PBEsol run on 4H-germanium, (0001)-plane biaxial strain: +1.5% finished: strain energy = 3.681 meV per atom, mean in-plane normal stress in the tension-positive convention = 2.016 GPa
r2SCAN run on ordered Ge0.75Si0.25 (#115), (100)-plane biaxial strain: -2% finished: strain energy = 10.52 meV per atom, mean in-plane normal stress in the tension-positive convention = -3.914 GPa
MEAM (force field) run on MnFe2Ni3 (#51), -1.5% uniaxial deformation along [001] finished: strain energy = 1.541 meV per atom, stress along the uniaxial loading direction (positive for tension) = -2.820 GPa
r2SCAN run on Zr3TiPt4Si4 (#6), (001)-plane biaxial strain: +2%, cell clamped out of plane finished: strain energy = 16.62 meV per atom, mean in-plane normal stress in the tension-positive convention = 7.967 GPa
Stillinger-Weber (force field) run on molybdenum ditelluride (MoTe2), 2D slab, biaxial in-plane strain ε = +3.6% finished: strain energy = 29.35 meV per atom, mean in-plane 2D stress (positive = tensile) = 3.285 N/m
PET-OMat-S (machine-learned potential) run on BaPbZr2O6 (P4/mmm), -1.5% uniaxial strain along [110] finished: strain energy = 2.199 meV per atom, stress along the uniaxial loading direction (positive for tension) = -3.139 GPa
PBE run on GeHf2O6 (#21), (100)-plane biaxial strain: +1.5%, cell clamped out of plane finished: strain energy = 4.795 meV per atom, mean in-plane normal stress in the tension-positive convention = 2.495 GPa
PBE run on In2GaAlO6 (Cm), +0.8% uniaxial strain along [010] finished: strain energy = 0.365 meV per atom, stress along the uniaxial loading direction (positive for tension) = 1.383 GPa
SevenNet-l3i5 (machine-learned potential) run on Th3Si2 (#127), (100)-plane biaxial strain: +2%, cell clamped out of plane finished: strain energy = 11.97 meV per atom, mean in-plane normal stress in the tension-positive convention = 3.588 GPa
MACE-MPA-0 (machine-learned potential) run on iron (Fe) (#139), +2.4% uniaxial deformation along [001] (remark: doubtful) finished: strain energy = 1.431 meV per atom, stress along the uniaxial loading direction (positive for tension) = 1.899 GPa
r2SCAN run on NiAl (C2/m), +2% biaxial strain in the (010) plane finished: strain energy = 8.193 meV per atom, mean in-plane normal stress in the tension-positive convention = 5.370 GPa
LDA run on magnesium nitride chloride (Mg2NCl) (#166), +1.5% shear, axes [11-20] and [1-100] finished: strain energy = 0.864 meV per atom, σ_shear = 1.372 GPa